PET-OMat-S (machine-learned potential) gives NbRhNi$_2$ (space group P4/mmm) a single-crystal elastic constant C44 of 124.6 GPa, a Poisson's ratio (Voigt–Reuss–Hill average) of 0.312, a polycrystalline longitudinal sound velocity of 5.934 km/s, a S-wave velocity of the polycrystalline material of 3.102 km/s and a θ$_D$^el of 436.2 K.
PET-OMat-S (machine-learned potential) gives Fe2Co3Pt (space group P-3m1) (+1.2% uniaxial strain along [0001]) a cell volume per atom of 12.2 Å³ per atom.